We ran LDA on r2SCAN+rVV10 geometries on the short-circuited Mo(110)/Pca2_1-Hf0.5Zr0.5O2(001)/Mo(110) heterostructure (8 cation planes thick, ordered alloy, bcc Mo strained to fit the film, abrupt single-domain model, polarization counted from cubic fluorite, polarized from bottom to top, with one added H atom in the bottom electrode, one per 79 Å², neutral cell) (remark: not checked against measurements) and found that its E_f of the added H vs. H2 at 0 K (uncorrected) is -0.34 eV.